R3m γ-InSe with 3.12% Si_In (Si concentration 5.3×10²⁰ cm⁻³), bulk layered, fixed cell of the undoped crystal (r2SCAN+rVV10), periodic neutral dopants, upper-half site (along z) with 3 Se and 1 In nearest neighbors, 3m site, SOC excluded by r2SCAN on r2SCAN+rVV10 geometries (remark: not checked against measurements; another form is close in energy, and other methods may prefer it; the sampled k-points may miss some valleys) → εF − εc for the undoped host with a jellium background at matched electron concentration 0.770 eV
Ce-substituted α-Ga2O3 (R-3c) ([Ce] = 2.6×10²¹ cm⁻³, 6.25% of Ga sites), periodic dopants in the neutral charge state, lattice vectors of the r2SCAN-relaxed undoped host, spin-orbit effects omitted by LAK on r2SCAN geometries (remark: not checked against measurements; dopant states pin the Fermi level, so the carrier count is an estimate) → EF − EC (rigid-band approximation, undoped host at the same electron concentration) 0.187 eV, rigid-band density of states at the Fermi level of the undoped host at the same electron concentration 4.3e+20 per eV per cm³
GaP (F-43m) at a substitutional Se doping level of 7.7×10²⁰ cm⁻³ (P-site dopant fraction x = 3.12%), periodic dopants in the neutral charge state, lattice vectors of the r2SCAN-relaxed undoped host, spin-orbit effects omitted by HSE06 on r2SCAN geometries (remark: not checked against measurements; the sampled k-points may miss some valleys) → εF − εc for the undoped host with a jellium background at matched electron concentration 0.232 eV
InGaZnO4:Ti (R3m) at a doping concentration of 4.9×10²⁰ cm⁻³ (4% of In replaced), crystalline, separate Ga and Zn layers, periodic dopants (q = 0), undoped r2SCAN cell, w/o SOC by LAK on r2SCAN geometries (remark: not checked against measurements) → height of the Fermi level above the conduction band bottom 0.700 eV
GaN (P63mc) with Hf on 1.39% of the Ga sites (6.1×10²⁰ cm⁻³), periodic array of neutral dopants, at the undoped r2SCAN lattice, no spin-orbit coupling by TASK on r2SCAN geometries (remark: not checked against measurements) → EF − EC (rigid-band approximation, undoped host at the same electron concentration) 0.943 eV, rigid-band density of states at the Fermi level of the undoped host at the same electron concentration 1.3e+21 per eV per cm³
Te-substituted GaAlAs2 (P-4m2, 6.25% of the As sublattice, dopant concentration 1.4×10²¹ cm⁻³), ordered alloy supercell, periodic charge-neutral doping, pristine r2SCAN lattice constants, SOC not included by HSE06 on r2SCAN geometries (remark: not checked against measurements; the sampled k-points may miss some valleys) → εF − εc for the undoped host with a jellium background at matched electron concentration 0.505 eV
Cl_S-doped cubic ZnS (F-43m) at 1.56% S-site occupancy (4.0×10^20 cm^-3), periodic dopants in the neutral charge state, lattice vectors of the r2SCAN-relaxed undoped host, spin-orbit effects omitted by LAK on r2SCAN geometries (remark: not checked against measurements) → EF − EC (rigid-band approximation, undoped host at the same electron concentration) 0.680 eV, rigid-band density of states at the Fermi level of the undoped host at the same electron concentration 1.2e+21 per eV per cm³
hafnium-doped Zn2SnO4 (P4122) (Hf on 3.12% of Zn sites, 7.7 × 10²⁰ Hf atoms per cm³), periodic neutral impurity centers, 6 O in the first coordination shell, pristine r2SCAN lattice vectors, non-SOC calculation by LAK on r2SCAN geometries (remark: not checked against measurements) → height of the Fermi level above the conduction band bottom 1.347 eV
InGaZnO4:Ta (R3m) at a doping concentration of 7.7×10²⁰ cm⁻³ (6.25% of Zn replaced), gallium and zinc occupying different crystal layers, neutral dopant superlattice, r2SCAN cell parameters of the undoped host, site symmetry m (Cs), SOC excluded by TASK on r2SCAN geometries (remark: not checked against measurements) → εF − εc for the undoped host with a jellium background at matched electron concentration 1.669 eV
BP (F-43m) at a substitutional Ge doping level of 6.7×10²⁰ cm⁻³ (B-site dopant fraction x = 1.56%), periodic dopants in the neutral charge state, lattice vectors of the r2SCAN-relaxed undoped host, spin-orbit effects omitted by r2SCAN meta-GGA (remark: not checked against measurements) → EF − EC (rigid-band approximation, undoped host at the same electron concentration) 0.193 eV, rigid-band density of states at the Fermi level of the undoped host at the same electron concentration 5.2e+21 per eV per cm³
AlP (F-43m) with Te on 1.56% of the P sites (3.8×10²⁰ cm⁻³), periodic array of neutral dopants, at the undoped r2SCAN lattice, no spin-orbit coupling by LAK on r2SCAN geometries (remark: not checked against measurements) → εF − εc for the undoped host with a jellium background at matched electron concentration 0.214 eV
I-doped ZnSe (F-43m, 6.25% of Se sites substituted, 1.4×10²¹ cm⁻³), periodic dopants in the neutral charge state, lattice vectors of the r2SCAN-relaxed undoped host, spin-orbit effects omitted by r2SCAN meta-GGA (remark: not checked against measurements) → EF − EC (rigid-band approximation, undoped host at the same electron concentration) 1.350 eV, rigid-band density of states at the Fermi level of the undoped host at the same electron concentration 6e+21 per eV per cm³